DFT (r2SCAN) gives GeSCl2 (#52) a G-modulus of 2 GPa.
DFT (r2SCAN) gives ZrNb3C (#62) a G-modulus of 84 GPa and an elastic modulus of 217 GPa.
r2SCAN+rVV10 predicts that CsCuO (#63) has a G-modulus of 8 GPa and an elastic modulus of 21 GPa.
r2SCAN+rVV10 predicts that CaInSb (Cmcm) has a G-modulus of 28 GPa and an elastic modulus of 68 GPa.
r2SCAN+rVV10 predicts that SiSe2 (P21/c) has a G-modulus of 11 GPa and an elastic modulus of 27 GPa.
DFT (r2SCAN) predicts that HfTi2N3 (#71) has a G-modulus of 179 GPa and an elastic modulus of 442 GPa.
DFT (r2SCAN) gives K2Cu(C2H3O2N3)2·4H2O (#14) a G-modulus of 8 GPa and an elastic modulus of 21 GPa.
DFT (r2SCAN) gives SmIr2Si2 (#139) a G-modulus of 115 GPa and an elastic modulus of 285 GPa.